HISS run on an O vacancy with 2 Al in place of 2 Hf beside it near the interface of monoclinic HfO2(001) on amorphous SiO2, 0.2 Å into the monoclinic HfO2 from interface 1 (remark: one site in one model; a nearby site is lower; a lower state of another sort isn't counted; the same calculation in HSE06 missed its lab check) finished: transition level above valence band of monoclinic HfO2 (+1/0) = 1.69 eV, transition level above valence band of monoclinic HfO2 (0/-1) = 4.74 eV